Simulation summary

MnRhSi(001) surface [Pnma], Mn-terminated, with Si beneath; r2SCAN; m$_{loc}$ of the uppermost Mn sites 4.03 μ_B
AlIrO$_{4}$(100) surface [Cmmm], O-terminated, with AlIrO$_{2}$ beneath; r2SCAN; m$_{loc}$ of the uppermost Ir sites 0.46 μ_B
CrV2S4 [C2/m], (20-1) surface, ending in S over VS; r2SCAN; m$_{loc}$ of the uppermost V sites 1.65 μ_B; m$_{loc}$ of the uppermost Cr sites 2.69 μ_B
KYbS2 [R-3m], (10-11) surface, ending in half a plane of K over S; r2SCAN; m$_{loc}$ of the uppermost Yb sites 0.73 μ_B
6H-A Ba$_{3}$NiSb$_{2}$O$_{9}$(10$\bar{1}$0) surface, terminated by a half-occupied layer of Ba$_{2}$Ni$_{2}$, with O beneath; r²SCAN+U; m$_{loc}$ of the uppermost Ni sites 1.52 μ_B
La$_{2}$FeCoSi$_{2}$(001) surface [P$\bar{4}$m2], La-terminated, with Si beneath; r2SCAN; m$_{loc}$ of the uppermost Fe sites 1.21 μ_B; m$_{loc}$ of the uppermost Co sites 0.96 μ_B
NaBa$_{2}$OsO$_{6}$(110) surface [Fm$\bar{3}$m], terminated by 2 O, with NaBa$_{2}$OsO$_{2}$ beneath; r2SCAN; m$_{loc}$ of the uppermost Os sites 0.29 μ_B
FeNi$_{2}$(310) surface [C2/m], FeNi$_{2}$-terminated, with FeNi$_{2}$ beneath; r2SCAN; m$_{loc}$ of the uppermost Fe sites 3.22 μ_B; m$_{loc}$ of the uppermost Ni sites 0.83 μ_B